{"compound": "tetragonal ScBiSe (scandium bismuth selenide)", "space_group": "P4/nmm", "system": "neutral Bi-on-Se antisite, 24-atom supercell", "method": "GGA-PBEsol", "near-Fermi-level density of states (DOS, window half-width ≈ 0.4 eV) [states/eV per atom]": 0.438}
{"compound": "tetragonal ordered Mg1.5Zn0.5Au", "space_group": "P4/mmm", "system": "neutral Mg monovacancy (next to 4 Au, 6 Mg and 4 Zn), 24-atom supercell", "method": "r2SCAN+SOC", "near-Fermi-level density of states (DOS, window half-width ≈ 0.4 eV) [states/eV per atom]": 0.268}
{"compound": "monoclinic Hf4AlGe7 (hafnium aluminum germanide)", "space_group": "C2", "system": "neutral Hf monovacancy (next to 2 Al and 8 Ge), 48-atom supercell", "method": "HSE", "near-Fermi-level density of states (DOS, window half-width ≈ 0.4 eV) [states/eV per atom]": 0.224}
{"compound": "ZrPdIn5", "space_group": "P4/mmm", "system": "Ni substituting for Pd, 16.7% Ni", "method": "r²SCAN", "near-Fermi-level density of states (DOS, window half-width ≈ 0.4 eV) [states/eV per atom]": 0.453}
{"compound": "orthorhombic TiRuSi (titanium ruthenium silicide)", "space_group": "Pnma", "system": "Sb atom occupying a Si lattice site, 25% Sb doping", "method": "HSE", "near-Fermi-level density of states (DOS, window half-width ≈ 0.4 eV) [states/eV per atom]": 0.359}
{"compound": "monoclinic Hf2ZrPdNiCuAl3", "space_group": "Pm", "method": "BEEF-vdW", "near-Fermi-level density of states (DOS, window half-width ≈ 0.4 eV) [states/eV per atom]": 0.616, "ΔH_mix relative to Zr3PdNiCuAl3 (P-6) and Hf3PdNiCuAl3 (P-6) [meV/atom]": -0.607}
{"compound": "monoclinic BaSb3 (barium antimonide)", "space_group": "C2/m", "system": "P atom occupying a Sb lattice site (3-fold site), 1 out of 24", "method": "N12", "near-Fermi-level density of states (DOS, window half-width ≈ 0.4 eV) [states/eV per atom]": 0.236}
{"compound": "tetragonal Ni9Si2Sb", "space_group": "P4/mmm", "system": "Co atom occupying a Ni lattice site (site 2 of 4), 11.1% Co doping", "method": "HISS", "near-Fermi-level density of states (DOS, window half-width ≈ 0.4 eV) [states/eV per atom]": 0.283}
{"compound": "orthorhombic Mo3ReS4Se4", "space_group": "Imm2", "method": "LDA", "near-Fermi-level density of states (DOS, window half-width ≈ 0.4 eV) [states/eV per atom]": 0.241}
{"compound": "RuPt12Pd3", "space_group": "P4/mmm", "system": "Ga substituting for Pt (site 3 of 5), 1 in 24", "method": "GGA-PBEsol", "near-Fermi-level density of states (DOS, window half-width ≈ 0.4 eV) [states/eV per atom]": 1.365}
{"compound": "SnGe3", "space_group": "Cm", "system": "Si substituting for Ge (site 4 of 12), 1 in 36", "method": "GGA-PBEsol", "near-Fermi-level density of states (DOS, window half-width ≈ 0.4 eV) [states/eV per atom]": 0.087}
{"compound": "tetragonal U2Cu2As3O", "space_group": "P4/nmm", "method": "r²SCAN", "near-Fermi-level density of states (DOS, window half-width ≈ 0.4 eV) [states/eV per atom]": 0.581, "spin polarisation of the electronic states near the Fermi level [%]": 81.07, "largest local magnetic moment (spin contribution) [Bohr magnetons]": 2.262}
{"compound": "tetragonal LaSc3Co4Ge2Si2", "space_group": "I4mm", "method": "r²SCAN", "near-Fermi-level density of states (DOS, window half-width ≈ 0.4 eV) [states/eV per atom]": 0.668, "G_Hill [GPa]": 44.29, "E_Hill [GPa]": 112.2, "ΔH_mix relative to La2Co2GeSi (P4mm) and Sc2Co2GeSi (P4mm) [meV/atom]": 60.16, "Poisson's ratio (Hill)": 0.267, "vL (polycrystal) [km/s]": 4.901}
{"compound": "cubic NaInGe (sodium indium germanide)", "space_group": "F-43m", "system": "Cd atom occupying a Na lattice site, 1 out of 8", "method": "r²SCAN", "near-Fermi-level density of states (DOS, window half-width ≈ 0.4 eV) [states/eV per atom]": 0.136}
{"compound": "V3Pd2", "space_group": "I4/mmm", "method": "HSE", "near-Fermi-level density of states (DOS, window half-width ≈ 0.4 eV) [states/eV per atom]": 0.610}
{"compound": "hexagonal Zr5GeSb3", "space_group": "P6_3/mcm", "system": "Bi atom occupying a Sb lattice site, 1 out of 12", "method": "LDA", "near-Fermi-level density of states (DOS, window half-width ≈ 0.4 eV) [states/eV per atom]": 0.494}